Calculated properties

Formula  System  Functional  E<sub>strained</sub> − E<sub>unstrained</sub> [meV per atom]  Half-trace of the in-plane stress tensor (compression negative) [GPa]
B1 InN  ε<sub>biax</sub> = -0.75% in the (001) plane  MACE-MPA-0 (machine-learned potential)  1.353  -2.287